Computed values

TiF3, 2D slab, in-plane εxx = εyy = -1%; MACE-MPA-0 (machine-learned potential); strain-induced change in total energy: 0.193 meV per atom; avg. in-plane σ2D (tension > 0): -0.108 N/m
A15-type V3Ge, +1.5% uniaxial strain parallel to [001]; DFT-PBE; ρ_calc: 6.896 g cm⁻³; avg. NN distance rNN: 2.432 angstrom; minimum distance from Ge to its nearest neighbors: 2.659 angstrom; longest Ge bond length in the first coordination shell: 2.683 angstrom; average strain perpendicular to the loading direction: -0.544 %
InBiSnTe4 (R3m); DFT-PBEsol (remark: doubtful: it includes the strain energy of another functional's geometry); E_f: -0.33 eV/atom
MgI2, 2D slab, uniaxially strained in-plane by -1.6%, normal to a shortest lattice vector; DFT-PBEsol; strain-induced change in total energy: 1.206 meV per atom; uniaxial stress (tension positive): -0.478 N/m
Li2Ca4ZnCd (R-3m); DFT-PBEsol; ρ_calc: 2.719 g cm⁻³; avg. NN distance rNN: 3.229 angstrom; a: 5.335 angstrom; lattice parameter c: 26.16 angstrom; average of the 8 shortest interatomic distances from the Zn site: 3.235 angstrom
Sn3Ge5 (P-43m); GFN1-xTB (tight binding); theoretical Vickers hardness (Hv, empirical model): 3.641 GPa; polycrystalline longitudinal sound velocity: 4.245 km/s; polycrystalline shear wave velocity: 2.092 km/s; Debye temperature from elastic constants: 232.8 K
TiHfSr2O6 (P4/m); DFT-PBE (remark: doubtful: it includes the strain energy of another functional's geometry); E_f: -3.19 eV/atom
Co7Mn (P4/mmm), biaxially strained by -1.2% in the (001) plane; MEAM (force field); strain-induced change in total energy: 2.540 meV per atom; avg. in-plane stress (+ = tension): -3.078 GPa